PBEsol on r²SCAN geometries predicts that Co diffusing by the vacancy mechanism in molybdenum nitride (Mo2N) (I41/amd) (Mo-site substitutional–vacancy pair, vacancy also on the Mo site) has a m_Co at the TS of 0.26 μB.
DD-RSH-CAM predicts that a Mg-on-Hf substitution (MgHf) in 1T-HfS2 has a (2−/0) thermodynamic transition level above the valence band edge of 0.64 eV and a (2−/0) thermodynamic transition level below the conduction band edge of 1.41 eV.
PBEsol (partly with r²SCAN force constants) + T-matrix and Boltzmann transport predicts that Er on In's site in ZnInGaO4 (R3m) (ordered model, neutral, 1e20 defects/cm³) (remark: the same calculation in r2SCAN missed its lab check; the real, disordered material conducts heat much less well) has an average phonon-defect scattering rate at 0.5 THz of 0.0052 ns⁻¹, an average phonon-defect scattering rate at 1 THz of 0.090 ns⁻¹, an average phonon-defect scattering rate at 1.5 THz of 0.79 ns⁻¹, an average phonon-defect scattering rate at 2 THz of 44 ns⁻¹, an average phonon-defect scattering rate at 3 THz of 24 ns⁻¹ and an average phonon-defect scattering rate at 4 THz of 30 ns⁻¹.
LAK on r²SCAN geometries gives a Ga atom (neighbours O at 1.79, 1.81 and 1.83 Å; nearest metal Ga at 2.92 Å; 1.91 Å from the defect) at an O vacancy (charge +1; the missing O was bonded to 2 Ga and 1 Zn; nearest metals Ga at 1.8 Å, Ga at 1.9 Å, Zn at 2.2 Å, Zn at 3.6 Å and Zn at 3.7 Å) in a-In–Ga–Zn–O with cation ratio In:Ga:Zn = 1:4:1 (remark: a learned potential made the glass; this form is never the stable one in HSE06) a l = 0 component of the spin population in the atom's PAW augmentation sphere of 0.027 electrons, a np↑ − np↓ within the atomic PAW sphere of 0.049 electrons and a d contribution to the atomic spin moment inside the PAW sphere of 0.011 electrons.
HSE06 on r²SCAN geometries gives an O atom (bonded to 2 In, 1 Ga and 1 Zn; 2.27 Å from the defect) at interstitial H (charge +1; as a hydroxyl; nearest metals Zn at 2.5 Å, Ga at 2.5 Å, In at 2.6 Å, In at 2.8 Å and In at 2.9 Å) in amorphous In-Ga-Zn oxide (In:Ga:Zn = 3:1:2) (remark: such values missed their lab check; a learned potential made the glass) a ¹⁷O C_Q of 4.34 MHz.
r²SCAN+rVV10 predicts that Hf0.5Zr0.5O2:La,Ta (6.25 and 6.25 cat%, respectively) in the monoclinic P21/c phase (fully relaxed Hf14Zr14La2Ta2O64 supercell, one special quasi-random structure) (remark: not checked against measurements) has a pseudocubic short-axis length of 5.143 Å, an intermediate pseudo-cubic cell parameter of 5.238 Å and a longest cell edge in the pseudocubic setting of 5.293 Å.
RPBE predicts that an Os self-interstitial (Os_{i}) in Os-Al compound Os2Al3 (I4/mmm) (remark: not checked against measurements; its lowest form is Os on Al's site plus Al interstitial; uses lower magnetic states in which it wasn't relaxed) has an E_f,eff (300 °C, stoichiometric composition) of 6.01 eV and a binding energy Eb for Os on Al's site and Al interstitial (> 0 is attractive) of 0.08 eV.
r²SCAN+rVV10 predicts that a Cl atom (bonded to 3 Mo of the surface) of the adsorbed product of the step WCl5 → WCl4* + Cl* on clean Mo(110) (surface coverage 0.89 nm⁻²) (remark: the product may have lower forms) has a shortest adsorbate–surface Cl–Mo distance of 2.46 Å, a longest Cl–Mo(surf) bond length of 2.62 Å and a vertical offset Δz from the highest non-H atom of the pre-adsorption surface of 1.9 Å.
HSE06 hybrid DFT gives Nb on Mo's site beside O on S's site in free-standing monolayer 2H-MoS2 (remark: such sites, shapes and spins missed their lab check) a Nb Bader charge, charge state 0 of 1.87 e, a shortest O–Nb bond length, charge state 0 of 2.01 Å, an O Bader charge, charge state 0 of -1.12 e, a M_tot (spin only, q = -1) of 0.0 μB, a shortest Nb–O bond length, charge state -1 of 2.06 Å and a Nb Bader charge, charge state -1 of 1.84 e.
HSE06 ΔSCF on r²SCAN+rVV10 geometries gives an N atom (in C12H33HfN4; bonded to 2 C and Hf; one of 3 alike) of reacted Hf(NEtMe)4 (turned into C12H33HfN4 (with H from the slab, on O)) on amorphous SiO2 surface at a coverage of 4.1 OH per nm² (surface coverage 0.69 nm⁻²) (remark: its lab check passed, but had no case like this; one small patch, and a learned potential made the glass; the surface is metastable, as it has a lower form; other products may be lower) a N 1s core ionization energy (relative to the vacuum level of the surface with no adsorbate, calibrated using one experimental peak) of 402.14 eV.
a mean-field microkinetic model on rev-vdW-DF2 (worse than guessing on published processes) gives thermal ALD of NiSi on Ni/Si-terminated NiSi(111) from Ni(dmap)2, then Si2Cl6, then H2 (doses: 10 Pa for 2 s then 100 Pa for 10 s then 100 Pa for 10 s, with 5 s purges, dmap: 1-dimethylamino-2-propoxide) (remark: this model missed its lab check; the precursor already loosens a ligand as it lands; the model has no sink for the precursor's carbon, so any that stays limits growth; saturation is unsure, as dense layers rebuild the surface; no growth of NiSi, with solid SiO2 favoured; that may be false, as this functional puts deposition too far uphill) a net Ni deposition per ALD cycle at 100 °C of 0.00 atoms/nm² and a net Si deposition per ALD cycle at 100 °C of 0.00 atoms/nm².
RPBE on r²SCAN geometries gives the recoil ejection of NH from the surface of β-Si3N4(0001) with 6.0 NH2 and 6.0 NH per nm² (kick along the outward normal to the group NH as a whole, which has 2 N-Si bonds to the surface and whose N lies 2.35 Å below the highest atom, 1.50 nm² cell at 0 K) (remark: not checked against measurements) an E_removal (neutral NH to infinite separation, unrelaxed) of 6.64 eV.
PBEsol on r²SCAN+rVV10 geometries gives perovskite-type NaTaO3 ((001)-oriented film under +1% biaxial strain, space group P21/m, pseudocubic setting with a ≤ b) (remark: not checked against measurements) a mean O Born charge Z* parallel to a of -3.15 e, a mean O BEC along b of -3.15 e and a mean Z*cc(O) of -3.14 e.
ωB97M-V/C-PCM//B3LYP-D4 gives HF-assisted hydrolysis of the Si–O bond in Si(OSiH3)2(CH3)-OSiH3 (a low-k organosilicate cluster model) in aqueous solution (3 additional explicit water molecules, 1 M etchant, direct pathway without adduct formation) (remark: this method missed its lab check; the change with temperature is unreliable) a log₁₀(k_TST/s⁻¹) per bond (80 °C, [etchant] = 1 M) of -5.9.
r²SCAN+rVV10//rev-vdW-DF2 predicts that SiH2CH3(ads) → SiHCH3(ads) + H(ads) on the Ni(111) surface (remark: not checked against measurements) has a ΔEr (each adsorbed species calculated separately) of -0.22 eV.
PBE0-D3(BJ)/SMD//B3LYP-D4 with 12 explicit outer waters gives the inner-sphere complexation of [YCl(H2O)7]²⁺ with Cl⁻ in water to give [YCl2(H2O)6]⁺ and H2O (remark: the same calculation in ωB97M-V/SMD missed its lab check; the method's mean absolute error on like measurements is 2.2 log units; a species may have a lower form) a log₁₀ K_bind (25 °C) of -3.7.
HSE06-D3(BJ) on r²SCAN+rVV10 geometries predicts that one Ar atom on defective freestanding ML h-BN (single V_N) (the relaxed defect's two sides differ, and one is called the upper) (remark: r2SCAN+rVV10 missed its lab check on the few such cases measured) has an adsorption energy (in its physisorption well on the upper side, negative if bound) of -0.102 eV.
PBE0-D3(BJ)/SMD//B3LYP-D4 with no outer waters predicts that the aqueous half-reaction [MoOF(OH)2(H2O)2] + H⁺ + e⁻ ⇌ [MoF(OH)3(H2O)2] (remark: the same calculation in ωB97M-V/SMD missed its lab check; the method's mean absolute error on like measurements is 0.38 V) has a standard-state reduction potential referenced to SHE of -0.34 V.
RPBE//PBE0-D3(BJ) gives the gas-phase reaction Al(N(CH3)2)(C2H5)2 → Al(N(CH3)2)(C2H5)(CH2) + CH3 (remark: not checked against measurements) a reaction enthalpy at 298 K of 304.1 kJ mol⁻¹.
ωB97M-V//ωB97X-D3(BJ) gives gaseous InCl2(NCMe) (name: (acetonitrile)dichloroindium) (remark: not checked against measurements) an adiabatic electron affinity (AEA) with the anion as a loose complex of fragments of 3.23 eV.
scalar-relativistic r²SCAN predicts that the magnesium–chromium neutral-atom pair in isolation (lowest state identified, negative values mean the chromium end is negative) has a dipole moment at a separation of 1 Å of 2.78 D, a dipole moment at a separation of 1.1 Å of 3.60 D, a dipole moment at a separation of 1.2 Å of 1.07 D, a dipole moment at a separation of 1.3 Å of 0.46 D, a dipole moment at a separation of 1.4 Å of 0.62 D and a dipole moment at a separation of 1.5 Å of 0.99 D.
CCSD(T)//PBE0-D3(BJ) predicts that the gas-phase reaction SiMe3(OMe) + H2O → SiMe3(OH) + MeOH (remark: not checked against measurements) has a reaction enthalpy at 298 K of 5.8 kJ mol⁻¹.
PBE0-D3(BJ) predicts that the gas-phase reaction Nb(NtBu)(OtBu)3 → Nb(NtBu)(OH)(OtBu)2 + Me2C=CH2 (remark: not checked against measurements) has a one-step enthalpic barrier at 298 K of 237.3 kJ mol⁻¹ and a molar entropy of activation for one step at 298 K and 1 bar of 17 J/(mol K).
GGA-PBEsol predicts that cassiterite (SnO2) has an interatomic separation r(Sn-O) for the 6 O atoms closest to Sn of 2.07 Å and a radial force constant kr between Sn and each of its 6 nearest O neighbours of 7.3 eV/Å².